First-principles data

crystal, space group, theory, result
Ir4Sb3SnSr2, P-4m2, r²SCAN, R at λ = 450 nm 41 %; R at λ = 550 nm 48 %; R at λ = 633 nm 51 %; R at λ = 650 nm 52 %
Ga5Pd3Y2, Cmc2_1, r²SCAN, Y 4d partial density of states at the Fermi level per eV per Y atom 0.57; Pd 4d partial density of states at the Fermi level per eV per Pd atom 0.18; Ga 4s partial density of states at the Fermi level per eV per Ga atom 0.048; Ga 4p partial density of states at the Fermi level per eV per Ga atom 0.34
Sb7O5F11, C2, r²SCAN, Sb–F nearest-neighbor distance 1.95 Å; Sb–O nearest-neighbor distance 2.00 Å
MgIrIn2, Cmcm, r²SCAN, ρλ along the worst axis 37.7 ×10⁻¹⁶ Ω m²
LaIrZnGe2, I-4m2, r²SCAN, ΔE_f -0.7 eV per atom
ordered Cs0.25K0.25Na0.5I, P2/m, HSE, calculated minimum direct band gap 4.65 eV; calculated band gap with SOC 4.32 eV; calculated lowest direct energy gap with spin–orbit effects 4.32 eV
CuInPPd4, P4/mmm, r²SCAN, Pd 4d partial density of states at the Fermi level per eV per Pd atom 0.21; Cu 3d partial density of states at the Fermi level per eV per Cu atom 0.077; In 5s partial density of states at the Fermi level per eV per In atom 0.044; In 5p partial density of states at the Fermi level per eV per In atom 0.34; P 3p partial density of states at the Fermi level per eV per P atom 0.37
BaV2O4(SeO3)2·H2O, P2_1/c, r²SCAN, average Ba Bader charge 1.72 e; average V Bader charge 2.32 e; average H Bader charge 0.62 e; average Se Bader charge 2.09 e; average O Bader charge -1.07 e
AgO6RhSr2, P2_1/c, r²SCAN, ΔE_f -1.6 eV per atom
P2Zr3, Pnma, r²SCAN, Zr–P nearest-neighbor distance 2.64 Å
C18H18CuN8O16, P-1, r2SCAN+rVV10, magnetization M 0.0 μB/atom
AuGa3Mg3Pt2, P-62m, r²SCAN, density of states at the Fermi level with spin-orbit coupling 0.33 per eV per atom